{"formula": "monoclinic HfO2", "sg": "P21/c", "case": "Nb on Hf's site next to a vacancy of O, charge 0, spin 1/2, on the O site with 4 Hf at a mean 2.20 Å, about C1 symmetry, nucleus: Hf with 7 O at 2.04 to 2.24 Å, 3.4 Å from the atom with the most spin", "xc": "r2SCAN on HSE06 geometries", "remark": "hardly checked against measurements for such a metal; the isotropic part lacks core polarization", "¹⁷⁷Hf isotropic hyperfine parameter a_iso [MHz]": 13.2, "dipolar ¹⁷⁷Hf hyperfine coupling constant T (A∥ = a_iso + 2T) [MHz]": 0.21}